Simulation summary

Formula, Symmetry, System, Functional, Remark, Result
a-InZnO (In:Zn = 2:1), -, "H atom (neighbours In at 1.87 Å (which has 5 O), In at 2.31 Å (4 O); nearest O at 2.59 and 2.67 Å) at an O vacancy holding two H (charge 0; as two H on metals; the missing O was bonded to 3 In and 1 Zn; nearest metals In at 2.0 Å, In at 2.1 Å, In at 2.4 Å, Zn at 2.7 Å and In at 3.3 Å)", LAK on r2SCAN geometries, "such values missed their lab check, which had only other elements; a learned potential made the glass", quadrupole coupling C_Q of ²H 0.036 MHz; field-gradient asymmetry η 0.25
rhombohedral MoS2, -, "Mn atom occupying a Mo lattice site, Δμi = 0 for all elements, relative to the elemental phases", hybrid DFT (HSE06), a hybrid suits this metal reservoir poorly; not checked against measurements, formation energy with Fermi level at valence band top (charge 0) 2.62 eV; formation energy with Fermi level at valence band top (charge -1) 3.19 eV; formation energy with Fermi level at valence band top (charge -2) 4.27 eV
Si0.5Ge0.5(100)-2×1 with one F saturating the dangling bond of each dimer atom, -, "etch step (*Ge)(*Si)(*SiF)GeF + HF(g) → (*Si)(*SiF)GeF2 + *GeH (HF breaking the Ge-Ge back bond), initial d(Ge–F) = 1.75 Å, d(Ge–Si) = 2.40 and 2.47 Å, d(Ge–Ge) = 2.43 Å at the reacting Ge, cleaved bond 2.43 Å, cell area 1.22 nm²", transition-state theory on HSE06-D3(BJ)//r2SCAN+rVV10 with a ωB97M-V cluster correction, r2SCAN+rVV10 missed its lab check on barriers; one random arrangement of the alloy, "log10 of the rate of crossing the barrier in s⁻¹ (from the gas at 1 Torr, per free site, 25 °C) -20.6; log10 of the rate of crossing the barrier in s⁻¹ (from the gas at 1 Torr, per free site, 250 °C) -10.5; log10 of the rate of crossing the barrier in s⁻¹ (from the gas at 1 Torr, per free site, 600 °C) -5.0; log10 of the rate constant of crossing the barrier in s⁻¹ (from the adsorbed state, 25 °C) -18.4; log10 of the rate constant of crossing the barrier in s⁻¹ (from the adsorbed state, 250 °C) -5.1; log10 of the rate constant of crossing the barrier in s⁻¹ (from the adsorbed state, 600 °C) 1.9"
HfC, No. 225, "Ru diffusion by exchange with a vacancy, Hf-site substitutional–vacancy pair, vacancy also on the Hf site", optB86b-vdW on r2SCAN geometries, the same calculation in r2SCAN missed its lab check; a lower path may be missing, activation energy of diffusion at a fixed vacancy concentration 3.21 eV